DFT results

layered perovskite distrontium ruthenate in I4/mmm, No. 139, under biaxial strain of -0.75% in the (001) plane | DFT (PBEsol) | strain normal to the (001) plane: 0.425 %
Sr2TiNbO6 in P4/mmm, -3% biaxial strain in the (001) plane | r2SCAN meta-GGA | strain normal to the (001) plane: 1.751 %
CuAu-ordered InAlAs2, under biaxial strain of -1.2% in the (001) plane | DFT (PBEsol) | strain normal to the (001) plane: 1.299 %
AlSc2YN4 in I-4m2, No. 119, under biaxial strain of -0.75% in the (001) plane | DFT (PBEsol) | strain normal to the (001) plane: 0.426 %
FeNiB2 in I-4m2, -1.2% biaxial strain in the (001) plane | DFT (PBE) | strain normal to the (001) plane: 1.056 %
Ir2GeSi2 in I4/mmm, No. 139, under biaxial strain of +0.75% in the (001) plane | DFT (PBEsol) | strain normal to the (001) plane: -0.652 %
Pb3ZrNb2O9 in P4/mmm, +2% biaxial strain in the (001) plane | r2SCAN meta-GGA | strain normal to the (001) plane: -1.202 %
Ti2CaBaO6 in P4mm, No. 99, under biaxial strain of -1% in the (001) plane | DFT (PBE) | strain normal to the (001) plane: 3.897 %